Mg3Ir (space group P63/mmc) / r2SCAN / width of hyperbolic range 0.00 eV / mean interband ε2 from 800 to 2500 nm 34
KCo2As2 (space group I4/mmm) / r2SCAN / width of hyperbolic range 0.01 eV / mean interband ε2 from 800 to 2500 nm 11
Pd5CdAl4 (space group No. 123) / r2SCAN / width of hyperbolic range 0.00 eV / mean interband ε2 from 800 to 2500 nm 16
Ca2ScPt4Al3 (space group P-4m2) / r2SCAN / width of hyperbolic range 0.00 eV / mean interband ε2 from 800 to 2500 nm 43
Mg2Pd3Pt3 (space group No. 47) / r2SCAN / width of hyperbolic range 0.00 eV / mean interband ε2 from 800 to 2500 nm 36
YMg2Ni2 (space group No. 139) / r2SCAN / width of hyperbolic range 0.00 eV / mean interband ε2 from 800 to 2500 nm 33
La2Au3SnGe4 (space group No. 115) / r2SCAN / width of hyperbolic range 0.00 eV / mean interband ε2 from 800 to 2500 nm 40
YMg5Ir (space group No. 63) / r2SCAN / width of hyperbolic range 0.00 eV / mean interband ε2 from 800 to 2500 nm 57
Hf2MoAl3 (space group No. 166) / r2SCAN / width of hyperbolic range 0.00 eV / mean interband ε2 from 800 to 2500 nm 39
Zr2Nb (space group No. 12) / r2SCAN / width of hyperbolic range 0.00 eV / mean interband ε2 from 800 to 2500 nm 60
Ta3Nb2Ir (space group No. 65) / r2SCAN / width of hyperbolic range 0.00 eV / mean interband ε2 from 800 to 2500 nm 55
Sr2RhSi (space group No. 160) / r2SCAN+rVV10 / width of hyperbolic range 0.27 eV / mean interband ε2 from 800 to 2500 nm 15
Ba3Ir2Ga3 (space group Cmcm) / r2SCAN / width of hyperbolic range 0.00 eV / mean interband ε2 from 800 to 2500 nm 32
HfZr2Co (space group Pnma) / r2SCAN / width of hyperbolic range 0.00 eV / mean interband ε2 from 800 to 2500 nm 50
CaNi2Cu10 (space group No. 69) / r2SCAN / width of hyperbolic range 0.00 eV / mean interband ε2 from 800 to 2500 nm 40
Hf2NbZn2 (space group No. 12) / r2SCAN / width of hyperbolic range 0.00 eV / mean interband ε2 from 800 to 2500 nm 49
Y2Pd4AuGe3 (space group No. 115) / r2SCAN / width of hyperbolic range 0.00 eV / mean interband ε2 from 800 to 2500 nm 36
Sr2AgGa4Ge3 (space group P-4m2) / r2SCAN / width of hyperbolic range 0.05 eV / mean interband ε2 from 800 to 2500 nm 33
Sc3Cu2Ga4 (space group No. 12) / r2SCAN / width of hyperbolic range 0.00 eV / mean interband ε2 from 800 to 2500 nm 32
La4S7 (space group No. 121) / r2SCAN / width of hyperbolic range 1.18 eV / mean interband ε2 from 800 to 2500 nm 0.32
C20H20AsF6O4S12 (space group No. 2) / r2SCAN+rVV10 / width of hyperbolic range 0.27 eV / mean interband ε2 from 800 to 2500 nm 0.13
Ni4ZnSn (space group No. 12) / r2SCAN / width of hyperbolic range 0.00 eV / mean interband ε2 from 800 to 2500 nm 30
La2CuGa10 (space group I4/mmm) / r2SCAN / width of hyperbolic range 0.00 eV / mean interband ε2 from 800 to 2500 nm 43
Mg7Cu (space group No. 187) / r2SCAN / width of hyperbolic range 0.00 eV / mean interband ε2 from 800 to 2500 nm 63